Crystal; Case; Functional; Remark; Activation barrier from the adsorbed reactant [eV]; Reverse activation barrier from the separately adsorbed products [eV]; Energy of the transition state relative to the gas-phase reactant [eV]
CH3OH* → CH3* + OH* on rhodium(111) with a preadsorbed acac layer of 1.3 acac per nm²; 1.57 nm² cell, acac: acetylacetonate; optB88-vdW//rev-vdW-DF2; the same calculation in rev-vdW-DF2 missed its lab check on clean surfaces' barriers; 1.94; 1.92; 1.04